Formula & Symmetry & System & Method & Remark & Result \\
\hline
Bi₁₃O₂₀ & I23, cubic & neutral bismuth vacancy (4-fold site), 33-atom cell, Bi-rich & r2SCAN & - & formation enthalpy 5.70 eV \\
1T-SnSSe & - & 2D sheet, 3 layers & r2SCAN+D3(BJ) & doubtful & electron affinity (EA) 5.74 eV \\